orthorhombic Y6Rh2Al [Immm] | DFT-r2SCAN | net magnetic moment 0.00 μB/atom